Simulation summary

Mg2ThS4 in Cmmm; MGGAC; harmonic mean of the directional hole effective masses: 0.893 m0
KRbLaSbSe4 in P2/m, monoclinic; LDA; harmonic mean of the directional hole effective masses: 0.679 m0
ScCuSTe in C2/m, monoclinic; r²SCAN; harmonic mean of the directional hole effective masses: 0.272 m0; frequency of the highest optical mode at Γ in the computed cell: 305.2 cm-1
BGe2P in I-42d, tetragonal; PBEsol; harmonic mean of the directional hole effective masses: 0.218 m0; isotropic shear modulus μ (Hill approximation): 82.43 GPa; Hill Young's modulus EH: 196.7 GPa; elastic stiffness coefficient c11: 191.6 GPa; elastic stiffness coefficient c12: 66.83 GPa; elastic stiffness coefficient c13: 64.15 GPa
ordered MgGa1.5Al0.5O4 in R3m, rhombohedral; r²SCAN; harmonic mean of the directional hole effective masses: 1.480 m0
InSbO3 in R3m, rhombohedral; r²SCAN (remark: doubtful); harmonic mean of the directional hole effective masses: 1.939 m0
ordered Mg0.2Zn0.8O in I-4m2, tetragonal; r2SCAN+rVV10; harmonic mean of the directional hole effective masses: 0.768 m0
Rb2GaScO4 in P2/m; PBEsol (remark: doubtful); harmonic mean of the directional hole effective masses: 1.179 m0